{"compound": "Bi3AsSe6", "space_group": "R3m", "system": "(0001) in-plane biaxial strain of +2%, no out-of-plane cell relaxation", "method": "r²SCAN+D3(BJ)", "lowest optical phonon at the zone centre (negative if imaginary) [cm⁻¹]": -58.39}